crystal, space group, system, theory, remark, result
Co2Se3, P21/m, +0.5% uniaxial strain along [001], PET-OMat-S (machine-learned potential), -, strain energy 0.076 meV per atom; uniaxial stress σ (positive in tension) 0.277 GPa
HfVSb, "I4/mmm, No. 139", -, GGA-PBEsol, without LO-TO splitting, highest optical phonon frequency at Γ 302 cm^-1